First-principles data

[MVS] Cs6OSe2 (P-3m1, No. 164): effective mass of electrons = 0.48 m_0